We ran PET-OMat-S (machine-learned potential) on platinum on the nickel site (site 2 of 2) in MnNi6Sb [P-6m2] (1 in every 18 substituted) (remark: not the ground state) and found that its energy of substitution is -0.19 eV.
We ran PBEsol+D3(BJ) on a (100) slab of Na2AgCl3 [Immm] (7.9 Å thin film) and found that its electron affinity (EA) is 3.02 eV.
We ran DFT (PBEsol) on Pt6Ni5Zn [Immm] and found that its DOS near E_F (about ±0.4 eV) is 1.341 states/eV per atom, its spin polarisation near the Fermi level is -31.68 %, its VRH shear modulus G is 93.90 GPa, its VRH-averaged elastic modulus E is 249.3 GPa, its largest single-site spin moment (m_max) is 0.732 μB and its Poisson's ratio (Voigt–Reuss–Hill average) is 0.328.
We ran HSE06 hybrid DFT on Pb4SSe2Te [R3m] and found that its computed E_g (direct) is 0.912 eV.
When Cs3Ag2Cl3Br2 [I4/mmm] is calculated with PET-OMat-S (machine-learned potential), the second-order elastic constant C11 is 9.53 GPa, the second-order elastic constant C12 is 25.52 GPa, the second-order elastic constant C13 is 9.37 GPa, the second-order elastic constant C33 is 30.78 GPa and the second-order elastic constant C44 is 3.63 GPa.
When neutral molybdenum on the aluminum site (site 3 of 5) in Nb2MoAl9 [C2/m] (36-atom host supercell) is calculated with r2SCAN meta-GGA, the DOS near E_F (about ±0.4 eV) is 0.337 states/eV per atom, the spin polarisation near the Fermi level is 4.37 %, the total spin moment m_s of the cell is 0.511 μB and the largest single-site spin moment (m_max) is 0.404 μB.
When a (11-20) slab of MgYNi2Si2 [P-3m1] (6.0 Å thin film) is calculated with HSE06 hybrid DFT, the computed band gap is 0.00 eV.
When the (010) surface of In4GaAs3Sb2 [Cm] (6.6 Å film) is calculated with SOGGA, the computed band gap is 0.29 eV.
When Ga substituting for Sn in SnGe3Se3Te [R3m] (1 in 4) is calculated with DFT (PBEsol), the energy of substitution is 0.16 eV.
We ran r2SCAN meta-GGA on the (110) surface of BaScAuS3 [Cmcm] (7.6 Å film) and found that its electron affinity (EA) is 3.17 eV.
When the (010) surface of FeAl [Imma] (8.0 Å film) is calculated with r2SCAN meta-GGA, the work function Φ is 4.62 eV.
We ran MS1 on SrHf7C8 [P4/mmm] (long dopant–dopant distance) and found that its DOS near E_F (about ±0.4 eV) is 0.272 states/eV per atom.
When MgIrP [Pnma] is calculated with r2SCAN meta-GGA, the DOS near E_F (about ±0.4 eV) is 0.298 states/eV per atom.
When a (100) slab of Sr2Pt2In [C2/c] (14.9 Å thin film) is calculated with MACE-MPA-0 (machine-learned potential), the specific surface energy is 0.67 J m-2.
We ran PET-OMAD-S (machine-learned potential) on Pb5S4Te [Immm] (remark: without LO-TO splitting) and found that its maximum zone-center phonon frequency (no LO-TO splitting) is 209 cm^-1.
Experimentally, CaTiO3 (Pnma) has a band gap of 3.5 eV (perovskite, approximate). When orthorhombic CaTiO3 is calculated with MS1, the computed largest energy gap near the Fermi level is 2.954 eV and the computed HOMO-LUMO energy gap ΔE_HL is 2.954 eV.